Simulation summary

HfCl4 adsorbed on amorphous Si2N2O (1.7 NH2/nm², 3.4 OH/nm², 3.4 NH/nm²) (1.18 nm² cell) was studied in transition-state theory on rev-vdW-DF2//r2SCAN+rVV10 (remark: not checked against measurements; includes a surface proton's move; one patch of a glass that a learned potential made; the slab has a lower form), where its molecular desorption activation energy from the local Arrhenius slope at 250 °C equals 1.53 eV, its base-10 logarithm of the rate constant for desorption of the intact molecule in s⁻¹ at 150 °C equals -0.5, its base-10 logarithm of the rate constant for desorption of the intact molecule in s⁻¹ at 250 °C equals 3.0, its base-10 logarithm of the rate constant for desorption of the intact molecule in s⁻¹ at 350 °C equals 5.4 and its base-10 logarithm of the rate constant for desorption of the intact molecule in s⁻¹ at 450 °C equals 7.1.
Butanethiol adsorbed on Cu2O(100) with 5.6 bridging OH/nm² (model of native copper oxide) (1.43 nm² cell) was studied in transition-state theory on r2SCAN+rVV10 (remark: not checked against measurements), where its molecular desorption activation energy from the local Arrhenius slope at 250 °C equals 0.67 eV, its log10 of the prefactor of molecular desorption in s⁻¹ at 250 °C equals 17.3, its base-10 logarithm of the rate constant for desorption of the intact molecule in s⁻¹ at 150 °C equals 9.3, its base-10 logarithm of the rate constant for desorption of the intact molecule in s⁻¹ at 250 °C equals 10.8, its base-10 logarithm of the rate constant for desorption of the intact molecule in s⁻¹ at 350 °C equals 11.8 and its base-10 logarithm of the rate constant for desorption of the intact molecule in s⁻¹ at 450 °C equals 12.6.
Within transition-state theory on HSE06-D3(BJ)//r2SCAN+rVV10, (cyclopentadienyl)tris(dimethylamido)hafnium adsorbed on a full inhibitor layer of butylamine (bound by BuNH2 → C4H11N*; 1.7 per nm²), less one molecule per cell, on amorphous Si3N4 with 4.3×10¹⁴ cm⁻² NH2 and 4.3×10¹⁴ cm⁻² NH (1.16 nm² cell) (remark: not checked against measurements; one patch of a glass that a learned potential made; the slab has a lower form; with estimated vibrations) is found to have a molecular desorption activation energy from the local Arrhenius slope at 250 °C of 1.16 eV, a base-10 logarithm of the rate constant for desorption of the intact molecule in s⁻¹ at 150 °C of 5.3, a base-10 logarithm of the rate constant for desorption of the intact molecule in s⁻¹ at 250 °C of 8.0 and a base-10 logarithm of the rate constant for desorption of the intact molecule in s⁻¹ at 350 °C of 9.7.
Within transition-state theory on optB88-vdW//r2SCAN+rVV10, MoCl5 adsorbed on a full inhibitor layer of butanethiol (bound by BuSH → C4H9S* + ½ H2; 6.1 per nm²) on bare Cu(111) (1.48 nm² cell) (remark: not checked against measurements; the adsorbed precursor is ionized, so this holds only at about one per cell; with estimated vibrations) is found to have a molecular desorption activation energy from the local Arrhenius slope at 400 °C of 1.11 eV, a base-10 logarithm of the rate constant for desorption of the intact molecule in s⁻¹ at 250 °C of 6.1, a base-10 logarithm of the rate constant for desorption of the intact molecule in s⁻¹ at 400 °C of 8.5 and a base-10 logarithm of the rate constant for desorption of the intact molecule in s⁻¹ at 550 °C of 10.0.
H2O adsorbed on a full inhibitor layer of bis(dimethylamino)dimethylsilane (bound by SiMe2(NMe2)2 + H* → SiC4H12N* + C2H7N; 1.8 per nm²) on amorphous Al2O3 with 7.2 OH per nm² (1.11 nm² cell) was studied in transition-state theory on rev-vdW-DF2//r2SCAN+rVV10 (remark: r2SCAN+rVV10 missed its lab check on layers' densities and losses; one patch of a glass that a learned potential made; the slab has a lower form), where its molecular desorption activation energy from the local Arrhenius slope at 250 °C equals 0.59 eV, its base-10 logarithm of the rate constant for desorption of the intact molecule in s⁻¹ at 150 °C equals 9.9, its base-10 logarithm of the rate constant for desorption of the intact molecule in s⁻¹ at 250 °C equals 11.2, its base-10 logarithm of the rate constant for desorption of the intact molecule in s⁻¹ at 350 °C equals 12.1 and its base-10 logarithm of the rate constant for desorption of the intact molecule in s⁻¹ at 450 °C equals 12.8.
(dimethylamino)trimethylsilane adsorbed on bare tetragonal W2N(001), of the β-Mo2N type (1.46 nm² cell) was studied in transition-state theory on r2SCAN+rVV10 (remark: not checked against measurements; the slab has a lower form), where its molecular desorption activation energy from the local Arrhenius slope at 250 °C equals 1.69 eV, its log10 of the prefactor of molecular desorption in s⁻¹ at 250 °C equals 19.9, its base-10 logarithm of the rate constant for desorption of the intact molecule in s⁻¹ at 150 °C equals -0.3, its base-10 logarithm of the rate constant for desorption of the intact molecule in s⁻¹ at 250 °C equals 3.6, its base-10 logarithm of the rate constant for desorption of the intact molecule in s⁻¹ at 350 °C equals 6.2 and its base-10 logarithm of the rate constant for desorption of the intact molecule in s⁻¹ at 450 °C equals 8.1.
Within transition-state theory on optB88-vdW//r2SCAN+rVV10, MoOF4 adsorbed on a-Ta2O5 (4.7 OH/nm²) (1.27 nm² cell) (remark: not checked against measurements; includes a surface proton's move; one patch of a glass that a learned potential made; the slab has a lower form) is found to have a molecular desorption activation energy from the local Arrhenius slope at 250 °C of 1.63 eV, a base-10 logarithm of the rate constant for desorption of the intact molecule in s⁻¹ at 150 °C of -1.1, a base-10 logarithm of the rate constant for desorption of the intact molecule in s⁻¹ at 250 °C of 2.6, a base-10 logarithm of the rate constant for desorption of the intact molecule in s⁻¹ at 350 °C of 5.1 and a base-10 logarithm of the rate constant for desorption of the intact molecule in s⁻¹ at 450 °C of 6.9.
Within transition-state theory on r2SCAN+rVV10, MoOF4 adsorbed on a full inhibitor layer of acetylacetone (enol) (bound by Hacac → C5H7O2* + ½ H2; 2.7 per nm²), less one molecule per cell, on bare W(110) (1.48 nm² cell) (remark: not checked against measurements; with estimated vibrations) is found to have a molecular desorption activation energy from the local Arrhenius slope at 400 °C of 4.52 eV, a log10 of the prefactor of molecular desorption in s⁻¹ at 400 °C of 18.5, a base-10 logarithm of the rate constant for desorption of the intact molecule in s⁻¹ at 250 °C of -25.1, a base-10 logarithm of the rate constant for desorption of the intact molecule in s⁻¹ at 400 °C of -15.3 and a base-10 logarithm of the rate constant for desorption of the intact molecule in s⁻¹ at 550 °C of -9.2.
Within transition-state theory on rev-vdW-DF2//r2SCAN+rVV10, tricarbonyl(1,3-cyclohexadiene)ruthenium adsorbed on a full inhibitor layer of trimethoxy(propyl)silane (bound by Si(nPr)(OMe)3 → SiC6H15O3* + ½ H2; 1.9 per nm²), less one molecule per cell, on Ru(0001) (clean surface) (1.57 nm² cell) (remark: not checked against measurements; with estimated vibrations) is found to have a molecular desorption activation energy from the local Arrhenius slope at 250 °C of 0.81 eV, a base-10 logarithm of the rate constant for desorption of the intact molecule in s⁻¹ at 150 °C of 8.4, a base-10 logarithm of the rate constant for desorption of the intact molecule in s⁻¹ at 250 °C of 10.2 and a base-10 logarithm of the rate constant for desorption of the intact molecule in s⁻¹ at 350 °C of 11.5.
MoO2Cl2 adsorbed on a full inhibitor layer of pyridine (bound by pyridine → C5H4N* + H*; 3.8 per nm²) on clean C54-TiSi2(001) (1.57 nm² cell) was studied in transition-state theory on rev-vdW-DF2//r2SCAN+rVV10 (remark: not checked against measurements; it binds more strongly between the inhibitors; the adsorbed precursor is ionized, so this holds only at about one per cell; the slab has a lower form; with estimated vibrations), where its molecular desorption activation energy from the local Arrhenius slope at 400 °C equals 0.93 eV, its base-10 logarithm of the rate constant for desorption of the intact molecule in s⁻¹ at 250 °C equals 7.4, its base-10 logarithm of the rate constant for desorption of the intact molecule in s⁻¹ at 400 °C equals 9.5 and its base-10 logarithm of the rate constant for desorption of the intact molecule in s⁻¹ at 550 °C equals 10.7.
HfI4 adsorbed on a-SiO2 (4.1 OH/nm²) (1.45 nm² cell) was studied in transition-state theory on HSE06-D3(BJ)//r2SCAN+rVV10 (remark: not checked against measurements; one patch of a glass that a learned potential made; the reference surface relaxed to a lower form; the slab has a lower form), where its molecular desorption activation energy from the local Arrhenius slope at 250 °C equals 1.56 eV, its base-10 logarithm of the rate constant for desorption of the intact molecule in s⁻¹ at 150 °C equals 0.0, its base-10 logarithm of the rate constant for desorption of the intact molecule in s⁻¹ at 250 °C equals 3.5, its base-10 logarithm of the rate constant for desorption of the intact molecule in s⁻¹ at 350 °C equals 5.9 and its base-10 logarithm of the rate constant for desorption of the intact molecule in s⁻¹ at 450 °C equals 7.7.
Within transition-state theory on rev-vdW-DF2//r2SCAN+rVV10, tricarbonyl(trimethylenemethane)ruthenium adsorbed on a full inhibitor layer of acetic acid (bound by AcOH + OH* → C2H3O2* + H2O; 3.4 per nm²), less one molecule per cell, on OH-terminated a-WO3 (4.1 OH/nm²) as a model for tungsten native oxide (1.46 nm² cell) (remark: not checked against measurements; one patch of a glass that a learned potential made; with estimated vibrations) is found to have a molecular desorption activation energy from the local Arrhenius slope at 250 °C of 0.53 eV, a base-10 logarithm of the rate constant for desorption of the intact molecule in s⁻¹ at 150 °C of 11.2 and a base-10 logarithm of the rate constant for desorption of the intact molecule in s⁻¹ at 250 °C of 12.4.